First-principles data

r2SCAN shifted to the HSE06 gap run on K3Hg2Cl2F5 (space group No. 139) finished: refractive index extrapolated to infinite wavelength = 1.64, high-frequency dielectric constant ε∞ = 2.68, refractive index at 589 nm = 1.67, birefringence in the long-wavelength limit = 0.075, Δn(589 nm) = 0.082, Abbe number = 30
r2SCAN+rVV10 shifted to the HSE06 gap run on PbS (space group P63/mmc) finished: refractive index extrapolated to infinite wavelength = 2.98, high-frequency dielectric constant ε∞ = 8.87, refractive index at 589 nm = 3.68, birefringence in the long-wavelength limit = 0.485, Δn(589 nm) = 1.200, threshold energy for direct absorption of 1 per micrometer = 1.94 eV; vs measured: PbS (Fm-3m): refractive index = 3.91 (average index, visible light); PbS (NaCl type, Fm-3m): electronic permittivity = 18.4 (77 K)
r2SCAN shifted to the HSE06 gap run on LuBi2O4Cl (space group No. 123) finished: refractive index extrapolated to infinite wavelength = 2.23, high-frequency dielectric constant ε∞ = 4.95, refractive index at 589 nm = 2.31, birefringence in the long-wavelength limit = 0.069, Δn(589 nm) = 0.060, threshold energy for direct absorption of 1 per micrometer = 2.93 eV
r2SCAN shifted to the HSE06 gap run on Al4SnS7 (space group Pmn21) finished: refractive index extrapolated to infinite wavelength = 2.21, high-frequency dielectric constant ε∞ = 4.90, refractive index at 589 nm = 2.31, birefringence in the long-wavelength limit = 0.046, Δn(589 nm) = 0.059, Abbe number = 17
r2SCAN shifted to the HSE06 gap run on Sr4RuNbO8 (space group No. 65) finished: refractive index extrapolated to infinite wavelength = 2.18, high-frequency dielectric constant ε∞ = 4.76, refractive index at 589 nm = 2.03, birefringence in the long-wavelength limit = 0.120, Δn(589 nm) = 0.258, threshold energy for direct absorption of 1 per micrometer = 1.96 eV
r2SCAN shifted to the HSE06 gap+SOC run on Bi6HfO8(PO4)2 (space group No. 5) finished: refractive index extrapolated to infinite wavelength = 2.17, high-frequency dielectric constant ε∞ = 4.69, refractive index at 589 nm = 2.24, birefringence in the long-wavelength limit = 0.101, Δn(589 nm) = 0.115, Abbe number = 22
r2SCAN+rVV10 shifted to the HSE06 gap run on C12H14N4O6 (space group No. 2) finished: refractive index extrapolated to infinite wavelength = 1.70, high-frequency dielectric constant ε∞ = 2.88, refractive index at 589 nm = 1.73, birefringence in the long-wavelength limit = 0.250, Δn(589 nm) = 0.281, Abbe number = 25
r2SCAN+rVV10 shifted to the HSE06 gap run on C19H13BF2N2O2 (space group Cc) finished: refractive index extrapolated to infinite wavelength = 1.98, high-frequency dielectric constant ε∞ = 3.92, refractive index at 589 nm = 2.40, birefringence in the long-wavelength limit = 0.511, Δn(589 nm) = 0.952, threshold energy for direct absorption of 1 per micrometer = 2.38 eV